formula, symmetry, case, functional, remark, configurational energy relative to the ordered P1 structure containing 54% unlike pairs [meV atom⁻¹]
triclinic Si4AsN3O2, P1, P1 order with 46% unlike pairs, hybrid DFT (HSE06), -, 0.000
SrAs2Se3S, P1, P1 order with 41% unlike pairs, MN15, doubtful: it includes the strain energy of another functional's geometry, 10.40